Calculated properties

* Pd4Ag3Al (I4/mmm): DFT-PBEsol formation enthalpy -0.32 eV per atom
* SnPo (F-43m): SCAN+rVV10 formation enthalpy 0.21 eV per atom
* La2Ag3Al (Fmmm): vdW-DF-cx (remark: doubtful: it includes the strain energy of another functional's geometry) formation enthalpy -0.29 eV per atom
* CsH3Cd2S2O10 (C2/m): SevenNet-0 (machine-learned potential) (remark: doubtful: it relaxed to a cell whose proportions differ from the given one's by over 8%) formation enthalpy -1.42 eV per atom
* CdSc4Sb4Se (R3m): DFT (LDA) (remark: doubtful: it includes the strain energy of another functional's geometry) formation enthalpy -0.43 eV per atom
* Mo3Rh4Ir (Cmm2): DFT-r2SCAN formation enthalpy -0.14 eV per atom
* Mn2Co3Sn (P-3m1): DFT-r2SCAN formation enthalpy -0.15 eV per atom
* TaSn2PtSe8 (P3m1): r2SCAN+rVV10 formation enthalpy -0.53 eV per atom
* RaSrBiSbO6 (F-43m): DFT-HSE06 formation enthalpy -2.01 eV per atom
* ScTi3Bi2P2 (P-6m2), P3m1 order with 28% unlike pairs: DFT-PBEsol (remark: doubtful: a label or description may not fit the structure that was computed) formation enthalpy -0.91 eV per atom
* Al6PAs2Sb3 (Cm): PET-MAD-S 1.6 (machine-learned potential) formation enthalpy -0.40 eV per atom
* Ti4CoPd (P4/mmm): DFT-r2SCAN formation enthalpy -0.37 eV per atom
* SnGa2GeP4 (Fmm2): DFT (LDA) (remark: doubtful: it includes the strain energy of another functional's geometry) formation enthalpy -0.06 eV per atom
* PbCdSSe (Cm): DFT-PBEsol formation enthalpy -0.50 eV per atom
* Au2CdSiS2Se2 (Fmm2): BLYP+D3 formation enthalpy -0.38 eV per atom
* SrGaBO4 (Pnma): MACE-MPA-0 (machine-learned potential) formation enthalpy -2.60 eV per atom
* Au4Al5 (P-1): DFT-HSE06 formation enthalpy -0.27 eV per atom
* In2Ga2Al3P7 (R3m): WC formation enthalpy -0.40 eV per atom
* Cs2ScRuO6 (Fm-3m): DFT (LDA) formation enthalpy -2.04 eV per atom
* CaAgAsS4 (I-4), I-4 configuration, 78% heteroatomic pairs: SCAN (remark: doubtful: it includes the strain energy of another functional's geometry) formation enthalpy -0.72 eV per atom
* ZrAuF6 (Fm-3m): DFT (LDA) (remark: doubtful: it includes the strain energy of another functional's geometry) formation enthalpy -2.67 eV per atom
* Ga4Al3As7 (R3): DFT-r2SCAN formation enthalpy -0.53 eV per atom
* CuZn5O6 (P3m1): DFT-r2SCAN formation enthalpy -1.46 eV per atom
* LiZn2AlO4 (I-42m): MACE-MPA-0 (machine-learned potential) formation enthalpy -2.21 eV per atom
* AgSe2O5 (C2/c): DFT (LDA) (remark: doubtful: it includes the strain energy of another functional's geometry) formation enthalpy -0.60 eV per atom
* Pt3Al4 (R-3m): MS-PBEl formation enthalpy -1.03 eV per atom
* ScB3N4 (Amm2), Imm2 atomic arrangement: RPA@r2SCAN formation enthalpy -0.89 eV per atom
* AgCu2Sn4 (R-3m): DFT-HSE06 formation enthalpy 0.04 eV per atom
* ZrTi4Co (P4/mmm): DFT-PBEsol formation enthalpy -0.13 eV per atom
* PuRh3 (Pm-3m): r2SCAN-L (remark: doubtful) formation enthalpy -0.12 eV per atom [lab value: formation enthalpy -198 kJ/mol (298 K, Knudsen effusion mass spectrometry)]
* Cd3SnMgSe5 (R3m): DFT-r2SCAN formation enthalpy -0.75 eV per atom
* In8B2AsPSb8 (C222): DFT-PBEsol formation enthalpy 0.14 eV per atom